Calculations on TlInTe2 [R-3m] with r²SCAN yield a density ρ of 7.26 g/cm^3, a ΔE vs. competing phases of 80 meV atom⁻¹, a cohesive energy of the solid of 2.67 eV/atom and a DOS at the Fermi level of 0.09 per eV per atom.
Calculations on Cs2Zn(N3)4 [Pca21, No. 29] with r²SCAN yield a density ρ of 3.01 g/cm^3, a ΔE vs. competing phases of 166 meV atom⁻¹ and a cohesive energy of the solid of 3.97 eV/atom.
With r²SCAN, from the optical spectrum, we obtain for MgCuGa [Imma] a Drude plasma frequency of 6.26 eV.
Calculations on Cs2LaAcO4 [P-3m1] with r²SCAN yield an ε_elec from r2SCAN of 3.78.
With r²SCAN, we obtain for CaClF3 [Amm2, No. 38] a magnetization M of 0.00 Bohr magnetons per atom.
Calculations on Sb2O2BrCl [Pm, No. 6] with an independent-particle absorption spectrum (r²SCAN, shifted to HSE06's gap) yield an ε_∞ (IPA) of 4.30, an Abbe value of 11.0, a polarization anisotropy of the absorption onset of 0.88 eV, a birefringence at a wavelength of 350 nm of 1.269, a refractive index at 350 nm of 2.60 and a theoretical absorption onset relative to the band gap of 0.14 eV.
Calculations on BaSnP2S6 [Pc, No. 7] with r²SCAN+rVV10 yield a G-modulus of 12.2 GPa and a Young's modulus (Y) of 31.5 GPa.
With r²SCAN, we obtain for PbNbS2 [P63/mmc, No. 194] a flat-surface solar absorptance of 52 %, a Q_LSP (−ε′/ε″) at 633 nm of 0.00, a R(633 nm) of 37 % and a light transmittance τ_v of a layer of thickness 10 nm under daylight illumination of 39 %.
With r²SCAN, we obtain for CsNbSe2 [P63/mmc, No. 194] a density ρ of 6.24 g/cm^3 and a cohesive energy of the solid of 4.14 eV/atom.
Calculations on Li2PdIn [F-43m] with r²SCAN yield an enthalpy of formation of -0.52 eV/atom.
Calculations on CsInSiS4 [C2] with r²SCAN+rVV10 yield a magnetization M of 0.00 Bohr magnetons per atom.
Calculations on KSn2SbTe4 [C2/m, No. 12] with r²SCAN+rVV10 yield a static dielectric constant of 116.6.
Calculations on Tl2SnF6 [P-3m1, No. 164] with r²SCAN yield an electronic part of the relative permittivity (ε_el) of 2.89, a frequency of the softest optical mode at the Brillouin-zone center of 36 cm^-1 and a highest Γ-point phonon frequency including LO–TO splitting of 575 cm^-1.
Experimentally, CuI (F-43m) has an electron mass of 0.33 m_e. Experimentally, CuI (γ, F-43m) has a hole mass of 1.4 m_e. With r²SCAN, we obtain for rhombohedral CuI [R-3m] a DOS effective mass of electrons m_de of 0.25 m_e, a m*_e along the lightest axis of 0.19 m_e, a heaviest principal electron mass of 0.30 m_e, a splitting between the lowest and next conduction bands at the conduction band minimum of 1.47 eV, a hole DOS mass of 3.42 m_e and a m_h* along the lightest direction of 1.14 m_e.
Calculations on RbAuZn2 [R-3m] with r²SCAN yield a density ρ of 6.30 g/cm^3, a cohesive energy of the solid of 2.02 eV/atom and a DOS at the Fermi level of 0.312 per eV per atom.
When Bi2Se3 (R-3m) is measured, the formation enthalpy is -33.45 kcal/mol (298 K, thermochemical measurement). With r²SCAN+rVV10, we obtain for Bi2Se3 [Cm, No. 8] an enthalpy of formation of -0.36 eV/atom.
Calculations on ThGeS [I4/mmm] with GGA-PBEsol yield a resistivity ρ at 300 K of 19.8 uOhm cm.
With r²SCAN+rVV10, we obtain for HgVAsO6 [P3, No. 143] (treated as non-magnetic) a density ρ of 6.83 g/cm^3 and a cohesive energy of the solid of 4.46 eV/atom.
Calculations on BaMo2N4 [I422, No. 97] with r²SCAN yield a theoretical electronic band gap of 0.00 eV.
Calculations on TlBi3O4Br2 [Amm2, No. 38] with r²SCAN yield a density ρ of 8.21 g/cm^3, a ΔE vs. competing phases of 7 meV atom⁻¹ and a cohesive energy of the solid of 3.52 eV/atom.
With r²SCAN, we obtain for NbSbS2 [P-6m2, No. 187] (wavelength: 633, thickness: 10) a smallest principal plasma frequency ħω_p of 1.01 eV, a R(633 nm) of 58 %, a Q_LSP (−ε′/ε″) at 633 nm of 0.18, a color coordinate L* of 76, a colour coordinate a* of 5 and a b* of 3.
With r²SCAN+rVV10 with independent particles and HSE06's gap, at 589 nm, we obtain for PbHg2Br3Cl3 [R3, No. 146] (gap: HSE06, wavelength: 589, thickness: 500) a sub-direct-gap refractive index n(589 nm) of 2.38 and a birefringence at 589 nm (if below the direct band gap) of 0.055.
With r²SCAN, static, by perturbation theory, we obtain for cation-ordered rock-salt Li3NbO4 a static powder d_eff of 0.55 pm/V and a max. static d_eff (all polarizations parallel) of 0.75 pm/V.
With r²SCAN, we obtain for IrBe2Si [Pmmn] a magnetization M of 0.00 Bohr magnetons per atom.